DFT results

monoclinic ordered AgIn0.5Ga0.5O2 in P2/m, No. 10, m/n superlattice, m = 1, n = 1 | r2SCAN | hole effective mass (harmonic mean over directions) 0.730 m0
rhombohedral CsRhS2 in R-3m, No. 166 | HISS | hole effective mass (harmonic mean over directions) 0.958 m0
chalcopyrite magnesium silicon arsenide in I-42d, No. 122 | HSE06 | hole effective mass (harmonic mean over directions) 0.260 m0
orthorhombic ordered RbCuS0.5Se0.5 in Amm2, No. 38 | r2SCAN (remark: doubtful) | hole effective mass (harmonic mean over directions) 0.640 m0
monoclinic SrCaVO3 in P2/c, No. 13, m/n superlattice, m = 2, n = 2 | r2SCAN (remark: not the ground state; doubtful) | hole effective mass (harmonic mean over directions) 9.149 m0
tetragonal ZnSnAsP in P-4, No. 81, m/n superlattice, m = 2, n = 2 | HSE06 | hole effective mass (harmonic mean over directions) 0.152 m0
Si4N4SO in Cm | r2SCAN (remark: doubtful) | hole effective mass (harmonic mean over directions) 2.222 m0
tetragonal ordered CaGe0.5Si0.5N2 in I-4, No. 82 | r2SCAN (remark: doubtful) | hole effective mass (harmonic mean over directions) 1.090 m0
tetragonal zinc selenogallate (ZnGa2Se4) in P-42m, No. 111 | mBJ (remark: doubtful) | hole effective mass (harmonic mean over directions) 0.518 m0
monoclinic LaLuV2O8 in P2/c, No. 13, m/n superlattice, m = 2, n = 2 | r2SCAN (remark: doubtful) | hole effective mass (harmonic mean over directions) 5.005 m0
cubic NaSrSb in F-43m, No. 216 | WC | hole effective mass (harmonic mean over directions) 3.352 m0
monoclinic RbScSeS in Pm, No. 6, m/n superlattice, m = 1, n = 1 | r2SCAN (remark: doubtful) | hole effective mass (harmonic mean over directions) 0.514 m0
lithium niobate-type magnesium metatitanate | PBEsol | hole effective mass (harmonic mean over directions) 1.851 m0
tetragonal ordered TlAgSe0.5S0.5 in P4mm, No. 99, m/n superlattice, m = 1, n = 1 | r2SCAN | hole effective mass (harmonic mean over directions) 0.639 m0 | median energy of optical transitions 3.291 eV
trigonal CaSn2Se3 in P-3m1, No. 164 | mBJ | hole effective mass (harmonic mean over directions) 0.193 m0
orthorhombic indium(II) selenide (InSe) in Pnnm, No. 58 | PBEsol (remark: doubtful: it relaxed to a cell whose proportions differ from the given one's by over 8%) | hole effective mass (harmonic mean over directions) 0.229 m0 | median energy of optical transitions 2.945 eV; vs measured: InSe (hexagonal): hole mass 0.5 m_e (in the basal plane)